Calculations on gaseous SiH2Br (name: bromosilyl radical) with ωB97M-V without VV10//ωB97X-D3(BJ) yield a dipole moment of 1.11 D.